DFT results

Calculations on an O atom (bonded to 3 Ga; 3.68 Å from the defect) at an O vacancy holding two H (charge 0; as two H on metals; the missing O was bonded to 1 In, 1 Ga and 2 Zn; nearest metals Zn at 1.9 Å, Zn at 2.0 Å, In at 2.2 Å, Ga at 2.3 Å and Ga at 3.6 Å) in amorphous phase of In-Ga-Zn-O with 1:4:1 cation stoichiometry with HSE06 on r²SCAN geometries (remark: such values missed their lab check; a learned potential made the glass; includes a lasting rearrangement of the glass) yield a ¹⁷O quadrupolar coupling constant C_Q of 3.66 MHz.
Calculations on the reaction O-W(NtBu)2(NMe2)* + H2 → O-WH(NtBu)2* + HNMe2 (co-reactant's ligand exchange; following O-H* + W(NtBu)2(NMe2)2 → O-W(NtBu)2(NMe2)* + HNMe2; the grafted W is bonded to one O of the surface) on α-cristobalite SiO2(101) with 4.9 single silanols per nm² (1.63 nm² cell) with r²SCAN+rVV10 yield a TS bond length of the new H-N bond of 1.48 angstrom, a TS bond length of the new W-H bond of 1.92 angstrom, a H-H distance at the transition state (a bond that the reaction breaks) of 0.94 Å, a TS bond length of the scissile W-N bond of 2.10 angstrom and a lower limit of the transition-state imaginary vibrational frequency of 1056 cm^-1.
With B3LYP-D4/C-PCM, we obtain for the reaction intermediate for Si–O bond cleavage by OH⁻ in the SiO2 cluster model Si(OSiH3)(OH)2-OSiH3 in aqueous solution (2 further explicit waters, etchant at 1 mol/L, associative path; at this point: adduct) a silicon–oxygen separation along the bond to the leaving group of 1.769 angstrom.
Calculations on Al on Ge's site next to Ga on Ge's site in rutile GeO2 (P42/mnm) (in its lowest form at each charge) with HSEsol (remark: the supercell may bias an open shell's anisotropy; not checked against measurements) yield a strain derivative of the formation energy in charge state 0 under tensile biaxial strain in the (001) plane of -69 meV/% and a strain derivative of the defect formation energy under uniaxial tension along [100], charge state 0 of -18 meV/%.
With DFT-r2SCAN, we obtain for carbon on the nitrogen sublattice at a threading screw dislocation with b = [0001] in AlN (P63mc, no. 186) (b = [0001], u = [0001], lowest-energy core of those found, linear defect density 1/(10.0 Å)) a nearest-neighbour distance of C in the bulk, charge state -1 of 1.89 angstrom and a Löwdin charge of C in the bulk, charge state -1 of -1.23 e.
Calculations on the reaction PHC(CH3)3* → PC(CH3)3* + H* (decomposition of an adsorbed fragment; the group's H moves to a surface Ge atom that is bonded to its site, and its P atom bonds to a surface Ge atom that is bonded to its site) at neighbouring atoms of two dimers in one row (Ge-PHC(CH3)3 and Ge-H) on Ge(001)-(2×1), bare except at the reaction site (A = 2.56 nm² per surface cell) with r²SCAN+rVV10 yield a d(H–Ge) at the TS (bond formed) of 1.63 angstrom, a d(P–Ge) at the TS (bond formed) of 2.63 angstrom, a TS bond length of the P–H bond that is cleaved of 1.97 angstrom and a lower limit of the transition-state imaginary frequency of 545 cm^-1.
With DD-r²SCAN, we obtain for lead at the aluminum position (PbAl) in corundum (Al2O3) (μ_tot(q = 0) = 1 μB, μ_tot(q = -1) = 0 μB) a mass-weighted displacement ΔQ between charge states 0 and -1 of 2.37 amu^½ Å and a maximum ionic displacement between the 0 and -1 charge states of 0.14 angstrom.
Calculations on a nitrogen interstitial defect (N(i)) in HfZrO4 (Pc, no. 7) (total magnetization (μB): 0 for q = +5, 1 for q = +4, metastable minimum for q = +5) with DFT-r2SCAN (remark: one charge is never the lowest (negative U); an unsure charge correction; one charge would lose its carrier to a band; a lower structure may be missing; from an extrapolated curve; such values missed their lab check) yield a relaxation energy in charge state +5, from the equilibrium geometry of charge state +4 of 1.29 eV and a dimensionless Huang–Rhys coupling constant S for the defect relaxing in charge state +5 from its charge +4 geometry of 33.
With DFT-HSE06, we obtain for the zirconium-silicon pair (ZrHf–SiHf) in m-HfO2 (charge +1, spin 1/2, about C1 symmetry, nucleus: Zr with 7 O at 2.01 to 2.52 Å, part of the defect, 4.1 Å from the atom with the most spin) (remark: the isotropic part lacks core polarization) a ⁹¹Zr anisotropic hyperfine coupling constant b (A∥ = a + 2b) of -0.63 MHz.
With ωB97M-V//ωB97X-D3(BJ), we obtain for the reactant complex of the gas-phase abstraction Mo((CH3)3CN)2(N(CH3)2)2 + OH → Mo((CH3)3CN)2(CH3NCH2)(N(CH3)2) + H2O (doublet) (remark: not checked against measurements) a H − H(separated reactants) at 298 K of -153.7 kJ/mol.
With DFT-r2SCAN, we obtain for B substituting for Si at the Σ9 (221)[1-10] symmetric tilt grain boundary in diamond-cubic Si (substituting on the most open Si site, charge 0, one solute atom per 1.33 nm²) (remark: not checked against measurements; its zero is rough, as the thin grains aren't like the bulk; a carrier is delocalized, so it depends on the cell's size) a solute segregation energy, referenced to a substitutional site in bulk Si (negative values favour segregation) of 0.06 eV.
Calculations on Gd,F-codoped polar orthorhombic ZrO2 (Pca2₁) with Gd on 12.5% of cation sites and F on 6.25% of anion sites (0 GPa, one Zr28Gd4O60F4 quasirandom supercell, lowest of the unconstrained ferroelectric switching paths found, 32 formula units) with r²SCAN+rVV10 (remark: not checked against measurements) yield a transition-state energy for polarization switching, relative to the initial polar state of 41.0 meV per formula unit.